Computed values

HSE06 hybrid DFT run on wurtzite GaN in P63mc, defect pair of a missing Ga atom and a Si substitutional on Ga, charge +1, spin 3/2, about C1 symmetry, nucleus: Ga with 4 N at 1.93 to 1.94 Å, 1.94 Å from the atom with the most spin (remark: a state with opposed spins is lower; the ground state is unsure; the isotropic part lacks core polarization) finished: isotropic hyperfine parameter a(⁶⁹Ga) = -32.5 MHz, anisotropic part (A∥ − a_iso)/2 of the ⁶⁹Ga hyperfine interaction = 1.04 MHz
PBEsol on HSE06 geometries run on beta-Ga2O3, oxygen–gallium divacancy, charge 0, spin 1/2, on the Ga site with 4 O at a mean 1.84 Å and the O site with 3 Ga at a mean 1.91 Å, about Cs symmetry, nucleus: Ga with 6 O at 1.96 to 2.03 Å, part of the defect, 3.67 Å from the atom with the most spin (remark: the isotropic part lacks core polarization) finished: isotropic hyperfine parameter a(⁶⁹Ga) = -14.1 MHz, anisotropic part (A∥ − a_iso)/2 of the ⁶⁹Ga hyperfine interaction = 0.35 MHz